Simulation summary

At the ωB97X-D3(BJ) level, gaseous Cr(CO)3 (name: tricarbonylchromium) (remark: a ground state's spin is unsure) shows a zero-point energy of 0.604 eV, a lowest harmonic wavenumber of 44 cm-1 and a highest harmonic wavenumber of 2164 cm-1. At the ωB97X-D3(BJ) level, gaseous AlMe(NMe2)⁻ (singlet, anion of: (dimethylamido)(methyl)aluminium) shows a zero-point energy of 3.150 eV. At the ωB97X-D3(BJ) level, gaseous SiF3O⁺ (triplet, cation of: trifluorosiloxy radical) shows a zero-point energy of 0.303 eV, a lowest harmonic wavenumber of 165 cm-1 and a highest harmonic wavenumber of 1147 cm-1. At the ωB97X-D3(BJ) level, gaseous PH2(SiH3)⁻ (doublet, anion of: (silyl)phosphine) (remark: the ion is at best metastable) shows a zero-point energy of 1.044 eV, a lowest harmonic wavenumber of 114 cm-1 and a highest harmonic wavenumber of 2407 cm-1. According to ωB97X-D3(BJ), gaseous Ru(NH3)⁻ (quartet, in loosely held pieces, anion of: ammineruthenium) has a zero-point energy of 0.948 eV, a lowest harmonic wavenumber of 54 cm-1 and a highest harmonic wavenumber of 3554 cm-1. According to ωB97X-D3(BJ), gaseous W(CO)5(PH3) (name: pentacarbonyl(phosphine)tungsten) has a zero-point energy of 1.898 eV. At the ωB97X-D3(BJ) level, gaseous SnCpMe3⁺ (doublet, cation of: (cyclopentadienyl)trimethyltin) shows a zero-point energy of 5.217 eV. At the ωB97X-D3(BJ) level, gaseous SrCp2⁺ (doublet, cation of: bis(cyclopentadienyl)strontium) shows a zero-point energy of 4.512 eV. According to ωB97X-D3(BJ), gaseous SnH2(CF3) (name: dihydrido(trifluoromethyl)tin) has a zero-point energy of 0.708 eV, a lowest harmonic wavenumber of 75 cm-1 and a highest harmonic wavenumber of 1949 cm-1. According to ωB97X-D3(BJ), gaseous ZnEt2(py)⁻ (doublet, anion of: diethyl(pyridine)zinc) has a zero-point energy of 5.844 eV. According to ωB97X-D3(BJ), gaseous SnCl3(NCO)⁺ (doublet, cation of: trichloro(isocyanato)tin) has a zero-point energy of 0.415 eV and a highest harmonic wavenumber of 1960 cm-1. According to ωB97X-D3(BJ), gaseous B(allyl)Me2⁻ (doublet, anion of: (allyl)dimethylborane) (remark: the ion is at best metastable) has a zero-point energy of 3.930 eV. At the ωB97X-D3(BJ) level, gaseous Ru(EtCp)Et (name: ethyl(ethylcyclopentadienyl)ruthenium) shows a zero-point energy of 5.605 eV. According to ωB97X-D3(BJ), gaseous SiF(OMe)2⁻ (singlet, anion of: fluorodimethoxosilicon) has a zero-point energy of 2.352 eV. At the ωB97X-D3(BJ) level, gaseous As(CF3)3 (name: tris(trifluoromethyl)arsine) shows a zero-point energy of 1.185 eV. According to ωB97X-D3(BJ), gaseous RuO2Br⁻ (singlet, anion of: bromodioxoruthenium) has a zero-point energy of 0.178 eV. At the ωB97X-D3(BJ) level, gaseous GaCl(OH2)⁺ (doublet, cation of: aquachlorogallium) shows a zero-point energy of 0.699 eV, a lowest harmonic wavenumber of 121 cm-1 and a highest harmonic wavenumber of 3839 cm-1. According to ωB97X-D3(BJ), gaseous AsS (name: arsenic monosulfide) has a zero-point energy of 0.039 eV and a harmonic wavenumber of 632 cm-1. At the ωB97X-D3(BJ) level, gaseous SiF2(SMe) (name: difluoro(methanethiolato)silicon) shows a zero-point energy of 1.238 eV, a lowest harmonic wavenumber of 52 cm-1 and a highest harmonic wavenumber of 3187 cm-1. At the ωB97X-D3(BJ) level, gaseous Ti(NH2)2(NMe2)2 (name: diamidobis(dimethylamido)titanium) shows a zero-point energy of 5.829 eV. At the ωB97X-D3(BJ) level, gaseous AlH2(iBu)⁻ (doublet, anion of: dihydrido(isobutyl)aluminium) shows a zero-point energy of 3.610 eV. According to ωB97X-D3(BJ), gaseous BCl2(OMe) (name: dichloro(methoxy)borane) has a zero-point energy of 1.362 eV, a lowest harmonic wavenumber of 100 cm-1 and a highest harmonic wavenumber of 3180 cm-1. At the ωB97X-D3(BJ) level, gaseous GeMe (name: methylgermanium) shows a zero-point energy of 0.932 eV, a lowest harmonic wavenumber of 529 cm-1 and a highest harmonic wavenumber of 3138 cm-1. According to ωB97X-D3(BJ), gaseous GaCpMe⁻ (singlet, rearranged, anion of: (cyclopentadienyl)(methyl)gallium) has a zero-point energy of 3.156 eV.